Calculations on Ge4Mn3NiY2 (No. 21) with DFT-PBEsol yield an energy of mixing from YMn2Ge2 and YNi2Ge2 in the I4/mmm structure of 25.11 meV/atom, a Poisson's ratio (Hill average) of 0.283, a longitudinal speed of sound in a polycrystal of 5.386 km/s, a transverse speed of sound in a polycrystal of 2.961 km/s and an elastic Debye temperature of 390.1 K.